Calculated properties

Crystal	Case	Functional	Remark	Electron energy at the peak of the ionization cross section [eV]
gaseous SiH(NH2)3	name: triaminosilane	binary-encounter-Bethe (BEB) theory on G0W0 levels//ωB97X-D3(BJ)	not checked against measurements	74
gaseous Te(OH)(OtBu)	name: (tert-butoxo)(hydroxo)tellurium	binary-encounter-Bethe (BEB) theory on G0W0 levels//ωB97X-D3(BJ)	not checked against measurements	73
gaseous InBr2	name: indium dibromide	binary-encounter-Bethe (BEB) theory on G0W0 levels//ωB97X-D3(BJ)	not checked against measurements	62
gaseous TeH(NiPr2)	name: (diisopropylamido)hydridotellurium	binary-encounter-Bethe (BEB) theory on G0W0 levels//ωB97X-D3(BJ)	not checked against measurements	68